DFT results

Within r2SCAN+rVV10, Ca3Hg (space group Pnma) is found to have an elongation of the equilibrium crystal shape of 1.06, a flatness of the Wulff construction of 1.005, a dominant facet family's share of the equilibrium crystal shape (ECS) area of 14 %, a mean surface energy of the equilibrium morphology of 0.67 J/m^2, a formation energy E_f of 5 nm NPs of -0.166 eV per atom and a Wulff crystal sphericity of 0.97.